First-principles data

With DFT (PBEsol), we obtain for a Ti_Y center (next to 6 Se) in Y4Se3S [Pm-3m] (1 in 16) (remark: doubtful) a substitution energy of 2.0 eV.
With PET-OMat-S (machine-learned potential), we obtain for V3Cr [P4/mmm] (remark: without LO-TO splitting) a highest phonon wavenumber at q = 0 (without LO–TO splitting) of 296 cm-1.
With optB88-vdW, we obtain for a neutral H vacancy in HPbOI [C2/m] (32-atom cell, from the pure elements) (remark: doubtful: it includes the strain energy of another functional's geometry) an energy of formation of 2.4 eV.
With DFT (PBEsol), we obtain for CaIrSn(100) surface [P4/nmm] (8.8 Å film) a surface energy σ of 1.0 J/m^2.
With hybrid DFT (HSE06), we obtain for SrLaZn2Si2(11-20) surface [P-3m1] (4.2 Å film) a density of states within about 0.2 eV of the Fermi energy of 0.879 states/eV per atom.
Calculations on AgCuAl2S4(100) surface [I-42m] (10.6 Å film) with DFT (r2SCAN) yield an E_vac − E_CBM of 5.0 eV.
Calculations on Ti4RhPd [P4/mmm] with BEEF-vdW (remark: doubtful: it includes the strain energy of another functional's geometry) yield a ΔHf of -0.5 eV per atom.
Calculations on Cl substituting for C in Ni3C [R-3c] (1 in 8) with rVV10 (remark: doubtful: the average over energy may be far from the value at the Fermi level itself, and can even change the other way) yield a density of states within about 0.4 eV of the Fermi energy of 0.650 states/eV per atom.
Calculations on a Ta_Zr center (site 1 of 2) in MgZr6Sn [P-6m2] (1 in 18) with DFT (PBEsol) yield a density of states within about 0.4 eV of the Fermi energy of 0.861 states/eV per atom.
Calculations on WMoSi2(110) surface [P4mm] (11.2 Å film) with hybrid DFT (HSE06) (remark: doubtful: it includes the strain energy of another functional's geometry) yield a surface energy σ of 2.5 J/m^2.
Calculations on MnFeB2(010) surface [Amm2] (4.3 Å film) with HISS yield a net spin moment of 1.5 μB per atom.
With hybrid DFT (HSE06), we obtain for Ta6W5Mo(010) surface [Immm] (13.6 Å film) (remark: doubtful: it includes the strain energy of another functional's geometry) a surface energy σ of 3.2 J/m^2.
Calculations on a Va_Mn (q = 0) center in Rb2MnF5 [P4/mmm] (32-atom cell, from the pure elements) with DFT (PBEsol) yield an energy of formation of 6.6 eV.
With DFT (r2SCAN), we obtain for a Mg_Ti (q = 0) center in MgTi2C [R-3m] (28-atom cell, from the pure elements) an energy of formation of 1.8 eV.
Calculations on the (001) surface of Ru4Ni [Immm] (13.1 Å film) with HISS yield an electron work function of 4.2 eV.
Calculations on Na substituting for Zr (7-fold site) in Zr5InPb3 [P63/mcm] (1 in 20) with DFT (LDA) (remark: doubtful: it includes the strain energy of another functional's geometry) yield a substitution energy of 1.3 eV.
Calculations on CaBiO2Cl [P2_1/m] with r²SCAN+D4+SOC yield a calculated smallest direct gap of 4.111 eV.
With DFT (LDA), we obtain for Bi-site vanadium (site 1 of 3) in nevskite (BiSe) (1 in 18) (remark: doubtful: the moment doesn't fit the electron count, so bands are partly filled on this k-mesh) a net spin magnetic moment per cell of 2.302 Bohr magnetons and a highest spin moment of any atom of 2.261 Bohr magnetons.
Calculations on Pb substituting for Ga (site 1 of 2) in MnGa2S4 [I-4] (1 in 10) with DFT (r2SCAN) yield a substitution energy of 1.9 eV.
With hybrid DFT (HSE06), we obtain for LaFeO3(11-20) surface [R-3c] (8.2 Å film) a net spin moment of 0.9 μB per atom.
Calculations on SrCuCo2F8(010) surface [Cmmm] (3.6 Å film) with DFT (r2SCAN) yield an E_vac − E_CBM of 5.4 eV.
Calculations on Be2SiCN4 [I-4] with TPSS (remark: doubtful: it includes the strain energy of another functional's geometry) yield a mixing energy relative to BeCN2 and BeSiN2 in the I-42d structure of 69.98 meV atom⁻¹.
Calculations on BaMnAs2O8 [C2/m] with PBEsol+DMFT (remark: not the ground state) yield a largest persistent d-electron local moment in the paramagnet of 2.942 Bohr magnetons and a highest instantaneous on-site magnetic moment of the d electrons of 3.137 Bohr magnetons.
Calculations on BaAl2Ga2O7 [P6_3/m] with hybrid DFT (HSE06) yield a GH of 79.47 GPa, a Young's modulus E in the Hill approximation of 204.5 GPa, an elastic stiffness constant C11 of 264.9 GPa, an elastic stiffness constant C12 of 126.8 GPa, an elastic stiffness constant C13 of 85.17 GPa and an elastic stiffness constant C33 of 315.0 GPa.
Calculations on an O_i (q = 0) center in Sr3Au4Cu2 [C2/m] (27-atom cell) with DFT (PBEsol) yield a density of states within about 0.4 eV of the Fermi energy of 0.343 states/eV per atom.
With rMS-RPBEl, we obtain for a Va_Al (q = 0) center in SnAl2O4 [Ama2] (42-atom cell) a net spin magnetic moment per cell of 1 Bohr magnetons and a highest spin moment of any atom of 0.408 Bohr magnetons.
With DFT (PBEsol), we obtain for HfTi3Mn2 [P4/mmm] a ΔHf of -0.2 eV per atom.
Calculations on BeGeN2(100) surface [Pna2_1] (5.1 Å film) with hybrid DFT (HSE06) yield an E_vac − E_CBM of 2.9 eV.
Calculations on a Co_Mn center in Mn2Ni5Si [Pbam] (1 in 8) with HSE12s yield a density of states within about 0.4 eV of the Fermi energy of 0.150 states/eV per atom, a spin polarization ratio near the Fermi energy of 44.62 %, a net spin magnetic moment per cell of 46.4 Bohr magnetons and a highest spin moment of any atom of 4.081 Bohr magnetons.
Calculations on a Va_Pb (q = 0) center (next to 2 S, 3 Se and 1 Te) in Pb6S2Se3Te [P-1] (36-atom cell) with DFT (r2SCAN) yield a mean outward displacement of first-shell atoms from the defect site of 0.084 angstrom and a maximum displacement of a host atom from its unrelaxed position of 0.282 angstrom.
With hybrid DFT (HSE06), we obtain for a (001) slab of LuVO4 (about 8 Å thick (on the ordered crystal's own axes), with S for the outermost O) an ionization potential of 7.2 eV.
With hybrid DFT (HSE06), we obtain for BaCuCrTe3(010) surface [P2_1/m] (8.4 Å film) a highest spin moment of any atom of 3.569 Bohr magnetons.